Calculated properties

rhombohedral LaCo2Ga (R-3m) | GGA-PBEsol | aggregate compressional wave velocity V_P 4.427 km/s | aggregate shear-wave velocity V_S 2.336 km/s | elastic-constant Debye temperature T_D 297.9 K
trigonal In2AlAsSb2 (P3m1), -1% isotropic strain within the (0001) plane | r²SCAN | total energy per atom referenced to zero strain 2.090 meV atom⁻¹ | mean in-plane stress σ_∥ (positive = tensile) -1.099 GPa